DFT results

Crystal & Symmetry & Method & Result \\
\hline
Sn$_{3}$PtK & I4mm & r2SCAN meta-GGA & formation energy from the elements -0.4 eV/atom \\
TiNpNa$_{2}$S$_{4}$ & P2/m & r2SCAN shifted to the HSE06 gap & calculated absorption onset energy minus bandgap 0.42 eV; direct-transition absorption onset at α = 10 × 10⁴ cm⁻¹ 1.04 eV; α at 589 nm (direct transitions only) 25 per μm; limiting efficiency of a 0.5-micrometre-thick solar cell based on the direct absorption spectrum 14.2 % \\
ZrScSeS & R3m & r2SCAN meta-GGA & reflectance at 450 nm 40 %; reflectance at 550 nm 60 %; reflectance at 633 nm 56 %; reflectance at 650 nm 56 % \\
W$_{2}$O$_{13}$P$_{3}$ & P$\bar{1}$ & r2SCAN+U & average Bader charge of W 3.07 e; average Bader charge of P 3.91 e; average Bader charge of O -1.38 e \\
Ca$_{2}$TeSe & R$\bar{3}$m & r2SCAN+rVV10 & average Bader charge of Ca 1.49 e; average Bader charge of Te -1.45 e; average Bader charge of Se -1.52 e \\
TcLi$_{2}$Br$_{6}$ & R$\bar{3}$ & r2SCAN+rVV10 & total magnetic moment per atom 0.0 μB per atom \\
Ga$_{2}$Rh$_{3}$Ti & P4/mmm & r2SCAN meta-GGA & mean Ti Bader volume 9.6 Å³; mean Rh Bader volume 17.4 Å³; mean Ga Bader volume 10.9 Å³ \\
AlHfSi & Cmcm & r2SCAN meta-GGA & reflectance at 450 nm 54 %; reflectance at 550 nm 49 %; reflectance at 633 nm 46 %; reflectance at 650 nm 46 % \\
Ga$_{6}$PtMg & C2/m & r2SCAN meta-GGA & Pt–Ga nearest-neighbor distance 2.53 Å; shortest Ga–Ga distance 2.54 Å; Mg–Pt nearest-neighbor distance 2.78 Å \\
Cr$_{2}$LaSi$_{2}$C & P4/mmm & r2SCAN meta-GGA & volume per atom 15 Å3/atom \\
In$_{19}$Mg & P4/mmm & r2SCAN meta-GGA & Re ε$_{r}$ at 633 nm wavelength -42; ε$_{2}$ at 633 nm 16 \\
RuMnP & Pnma & r2SCAN meta-GGA & Mn 3d electron count per atom (filled states) 5.5; occupied Mn 3d band center relative to the Fermi level -3.21 eV; Ru 4d electron count per atom (filled states) 7.4; occupied Ru 4d band center relative to the Fermi level -3.27 eV; P 3p electron count per atom (filled states) 3.6; occupied P 3p band center relative to the Fermi level -5.54 eV \\
CuYSe$_{2}$ & Pnma & r2SCAN shifted to the HSE06 gap & real part of the refractive index for E ∥ a at 589 nm 2.91; RI at 589 nm (along b) 3.12; refractive index n$_{c}$ at 589 nm 3.15 \\
Hf6NbIn5 & Cmmm & r2SCAN meta-GGA & volume per atom 21 Å3/atom \\
BaSrMgSbAs & Cmc21 & r2SCAN with spin–orbit coupling & magnitude of the valence-band spin splitting 0.00 meV; conduction-electron spin splitting 0.00 meV; SOC-induced spin-splitting parameter α (conduction band) 0.07 eV Å \\
Au$_{2}$Pd$_{4}$Sr & I4/mmm & r2SCAN meta-GGA & shortest Au–Au distance 2.71 Å; shortest Pd–Pd distance 2.73 Å; Sr–Pd nearest-neighbor distance 2.94 Å \\
Rh$_{4}$HfSi$_{2}$ & Pnma & r2SCAN meta-GGA & mean Hf Bader volume 12.4 Å³; mean Rh Bader volume 16.7 Å³; mean Si Bader volume 9.9 Å³ \\
Ca$_{3}$NF$_{3}$ & Pm$\bar{3}$m & HSE06 hybrid DFT & calculated minimum direct energy gap 3.37 eV; calculated band gap with SOC 3.37 eV \\
NiGeS3 & Amm2 & r2SCAN+rVV10 shifted to the HSE06 gap & real part of the refractive index for E ∥ a at 589 nm 2.70; RI at 589 nm (along b) 2.69; refractive index n$_{c}$ at 589 nm 2.25 \\
InMnCs$_{2}$Cl$_{6}$ & R$\bar{3}$m & HSE06 hybrid DFT & calculated minimum direct energy gap 1.71 eV \\
C14H13BrO3 & P-1 & HSE06 hybrid DFT & calculated energy gap 4.4 eV \\
BaPdZnSn2 & I-4m2 & r2SCAN meta-GGA & average Bader charge of Ba 1.26 e; average Bader charge of Pd -0.74 e; average Bader charge of Zn 0.00 e; average Bader charge of Sn -0.26 e \\
RbLaS2 & No. 166 & r2SCAN+rVV10 & mean Rb Bader volume 28.5 Å³; mean La Bader volume 21.6 Å³; mean S Bader volume 35.6 Å³ \\
TiMo2CoP4 & P-3m1 & r2SCAN meta-GGA & volume per atom 14 Å3/atom \\
AlFe$_{3}$Ti$_{2}$ & P6$_{3}$/mmc & r2SCAN meta-GGA & Ti local moment -0.99 Bohr magnetons; Fe local moment 2.18 Bohr magnetons; Al local moment -0.07 Bohr magnetons \\
ScCuS$_{2}$ & C2/m & r2SCAN meta-GGA & ratio of bulk modulus to shear modulus 1.85; longitudinal wave speed c$_{L}$ 5.79 km s⁻¹; S-wave velocity V$_{S}$ 3.24 km s⁻¹; Debye sound velocity v$_{D}$ 3.61 km s⁻¹; characteristic Debye temperature Θ 409 K; minimum lattice thermal conductivity 0.99 W/(m K) \\
RbLiMgB$_{4}$H$_{16}$ & Aea2 & r2SCAN meta-GGA & volume per atom 10 Å3/atom \\
TaScBa$_{2}$S$_{6}$ & R$\bar{3}$m & HSE06 hybrid DFT & calculated energy gap 0.9 eV \\
FeVTi$_{2}$ & P4/mmm & r2SCAN meta-GGA & 3d-projected local density of states at the Fermi level per eV per titanium atom 0.79; 3d-projected local density of states at the Fermi level per eV per vanadium atom 0.71; 3d-projected local density of states at the Fermi level per eV per iron atom 0.33 \\
ZnRh$_{5}$Y$_{2}$B$_{2}$ & P4/mbm & r2SCAN meta-GGA & volume per atom 14 Å3/atom \\
Pt$_{4}$Ir & R$\bar{3}$m & r2SCAN meta-GGA & elastic shear modulus 79.7 GPa; elastic modulus 219 GPa; Poisson's ratio (μ) 0.37; ρ 21.4 g/cc; bulk modulus of elasticity 290 GPa; universal anisotropy factor A$_{U}$ 0.34 \\
Pt$_{5}$Ni$_{7}$ & Pmmm & r2SCAN meta-GGA & intraband plasma frequency 5.08 eV; square root of the mean-square Fermi velocity 3.45 ×10⁵ m/s; ρλ 8.50 ×10⁻¹⁶ Ω m²; smallest principal plasma frequency 4.80 eV; largest principal plasma frequency 5.45 eV; best-axis ρλ 7.67 ×10⁻¹⁶ Ω m² \\